Calculated properties

At the r²SCAN level, tetragonal LaPd₄In₂ (I4/mmm, no. 139) shows a calculated band-gap energy of 0.00 eV.
At the r2SCAN+rVV10, from the Fermi surface level, tetragonal Ba₃Ag₂ (I4/mmm, no. 139) shows a mean intraband plasma frequency of 3.42 eV.